Computed values

Task: estimate the SevenNet-l3i5 (machine-learned potential) result for TlAlPAs in R3m.
Answer: bulk modulus B 54 GPa

Q: What does SevenNet-l3i5 (machine-learned potential) give for CsKPdI3Cl in Pm?
A: The bulk modulus B is 7 GPa.

Q: What does PET-MAD-S 1.6 (machine-learned potential) give for Zr2NbAu in P4/mmm?
A: The bulk modulus B is 111 GPa.

Task: estimate the PBEsol result for MgZr3Ir2NiAl2 in Amm2.
Answer: bulk modulus B 150 GPa

Task: estimate the r2SCAN result for chalcopyrite BeSiAs2 in I-42d.
Answer: bulk modulus B 84 GPa

Task: estimate the PET-MAD-S 1.6 (machine-learned potential) result for W2ZnSe4 in Fd-3m.
Answer: bulk modulus B 104 GPa

Q: What does LDA give for Ag2HgSnSe4 in I-42m?
A: The bulk modulus B is 59 GPa.

Task: estimate the PBEsol result for WPt2Cu in P4/mmm.
Answer: bulk modulus B 258 GPa